Sr₄RhSn₂O₁₀(100) surface (P2₁/c, monoclinic) / r2SCAN meta-GGA / IP 3.21 eV
Tl₂OsO₆ (P4₂/mnm, tetragonal) / r2SCAN, for its lowest face / E_surf 0.25 J/m² / E_vac − E_VBM for this surface 4.59 eV
Ta₃Ir₄Al₂Sb₃ (P4̄2m, tetragonal) / r2SCAN+rVV10 / calculated lowest direct bandgap 0.69 eV
La₃Al₂Se₇ (P3, trigonal) / r2SCAN+rVV10 / ρ_calc 5.35 g/cm3 / energy relative to competing phases 26 meV atom⁻¹ / cohesive energy (E_coh) 5.07 eV atom⁻¹
Ti₂SnO₆ (P321, trigonal) / r2SCAN meta-GGA / modulus of elasticity in tension 273 GPa
Ge₂NbN₄ (P6₃/mmc, hexagonal) / r2SCAN meta-GGA (remark: the magnetic order is undecided) / highest magnetic moment on any atom 0.38 μ_B / μ_0M_s 0.13 T / modulus of the electron spin polarization P(EF) 68 % / lowest energy among non-FM spin configurations, referenced to FM 1 meV per magnetic atom
Li₃Nb₄O₁₂ (P1, triclinic) / r2SCAN+rVV10 / volume 11.2 Å³ per atom
cuprous oxide (I4/mmm, tetragonal) / r2SCAN meta-GGA / net magnetization 0.00 μ_B/atom
Ba₂CaSnTe₄ (P2/m, monoclinic) / HSE06 hybrid DFT / net magnetization 0.00 μ_B/atom
CrMoO₄ (I4₁md, tetragonal) / r2SCAN+U / volume 10.6 Å³ per atom
Zr2NbGe2 (P4/mbm), (310) surface / r2SCAN meta-GGA / surface energy per unit area 2.14 J/m²
PbHf(BO3)2 (R-3), F on O's site / the study of a defect in HSE06 (on r2SCAN's structures) / dopant donor ionisation energy from the conduction-band edge calculated with HSE06 1.37 eV / HSE06 acceptor ionisation energy of the defect, measured from the top of the valence band 4.23 eV / HSE06 ionization energy of the deepest defect level, measured from the nearer band edge 1.37 eV
U₃As₅S (Pmmn, orthorhombic) / r2SCAN meta-GGA / calculated E_gap 0.00 eV
Nb₃TeI₇ (P3m1, trigonal), H interstitial / r2SCAN+rVV10, against HSE06's band edges / donor energy level below the bottom of the conduction band 0.58 eV / depth ΔE of the deepest defect level from the closer of Ec and Ev 0.58 eV
BaSc₃₅As₂₅S₁₀ (Pmm2, orthorhombic) / r2SCAN meta-GGA / ρ_calc 4.52 g/cm3 / energy relative to competing phases 24 meV atom⁻¹ / cohesive energy (E_coh) 5.17 eV atom⁻¹ / total density of states (TDOS) at EF 0.26 per eV per atom
Li₂Pd₂Be (Pm, monoclinic) / r2SCAN meta-GGA / ρ_calc 6.16 g/cm3 / energy relative to competing phases 11 meV atom⁻¹ / cohesive energy (E_coh) 3.47 eV atom⁻¹ / total density of states (TDOS) at EF 0.23 per eV per atom